Calculated properties

## LiSbSe2 (R-3m), on the lattice of InSbSe2
DFT (PBEsol) results
single-crystal elastic constant C33: 30.93 GPa
single-crystal elastic constant C44: 5.43 GPa
Poisson's ratio (Voigt–Reuss–Hill average): 0.243
longitudinal wave speed cL in a polycrystal: 2.780 km/s
aggregate shear-wave velocity VS: 1.619 km/s
Debye temperature from elastic constants: 180.2 K

## CoPt3Pd4 (C2/m), on the lattice of CoPt3Ni4
HSEsol results
calculated VBM–CBM gap: 0.00 eV

## Ag2AlBSe4 (I-4)
PBE0 results
calculated VBM–CBM gap: 3.05 eV

## LuInO3 (R3c)
hybrid DFT (HSE06) results
single-crystal elastic constant C44: 69.41 GPa
Poisson's ratio (Voigt–Reuss–Hill average): 0.319
longitudinal wave speed cL in a polycrystal: 5.515 km/s
aggregate shear-wave velocity VS: 2.846 km/s
Debye temperature from elastic constants: 401.1 K

## NbW3C4 (Fmm2)
rMS-RPBEl results
remark: doubtful: it includes the strain energy of another functional's geometry
formation enthalpy: -0.14 eV/atom

## Pb2HFBr2 (P-4m2)
HSE06+BSE results
lowest direct exciton binding energy: 0.343 eV
energy of the lowest optically active exciton: 3.042 eV
refractive index n at 589 nm with electron-hole interaction: 2.814

## La4Zn3 (R-3)
optB88-vdW results
average volume per atom: 27.3 A^3/atom

## C11b Zr2Cu
WC results
density of states within about 0.2 eV of the Fermi energy: 0.632 states/eV per atom
mean Fermi speed: 3.911 10⁵ m/s

## ZnTl3AsSe4 (P1), +0.5% biaxial strain in the (001) plane
hybrid DFT (HSE06) results
calculated VBM–CBM gap: 0.77 eV

## NaAg2TlSe2 (P-3m1)
DFT (r2SCAN) results
average volume per atom: 24.3 A^3/atom

## CaMn2Bi2 (P-3m1)
WC results
remark: not the ground state
total magnetic moment per atom: 1.83 Bohr magnetons per atom

## RbBrI6 (R-3m)
hybrid DFT (HSE06) results
remark: doubtful
refractive index at a wavelength of 589 nm: 3.206
optical constant k at λ = 589 nm: 0.063

## ZrRhAl5 (P4/mmm), -2.4% biaxial strain in the (100) plane
DFT (PBEsol) results
average volume per atom: 16.2 A^3/atom

## Ti2W3Ni (C2)
v2-sregTM results
density of states within about 0.2 eV of the Fermi energy: 0.895 states/eV per atom

## WAl5 (R32), +1% biaxial strain in the (10-10) plane
r2SCAN+SOC results
average volume per atom: 15.3 A^3/atom

## CaBF5 (Pmn2_1)
DFT (r2SCAN) results
average volume per atom: 10.7 A^3/atom

## PdGaCl6 (P-1)
GAM results
remark: doubtful: it includes the strain energy of another functional's geometry
formation enthalpy: -0.57 eV/atom

## Zn2SSe (R3m)
PBEsol+D3 results
calculated VBM–CBM gap: 1.36 eV

## ordered Sn0.2Ge0.8S0.6Te0.4 (R3m), +1.6% biaxial strain in the (0001) plane
TPSS results
average electron effective mass: 0.32 m_0

## calcium pyrotantalate (Fd-3m), +1% uniaxial strain along [110], other dimensions held
hybrid DFT (HSE06) results
calculated VBM–CBM gap: 3.75 eV

## W4Mn3 (R-3m), on the lattice of W4Mo3
DFT (PBEsol) results
total magnetic moment per atom: 0.59 Bohr magnetons per atom

## PtCoNi6 (Pmm2)
TPSS results
density of states within about 0.2 eV of the Fermi energy: 1.427 states/eV per atom
near-EF spin polarization: -75.00 %
largest atomic spin magnetic moment: 1.878 μB

## Fe2CoAl2Ga2 (Fmmm), -4.5% biaxial strain in the (001) plane
PBEsol+DMFT results
largest long-lived d-shell local moment in the paramagnetic state: 0.227 μB
largest instantaneous d-shell moment m_inst: 1.637 μB
quasiparticle mass renormalization: 1.356

## In6Al2O (Fm-3m)
hybrid DFT (HSE06) results
remark: doubtful: it includes the strain energy of another functional's geometry
formation enthalpy: 0.01 eV/atom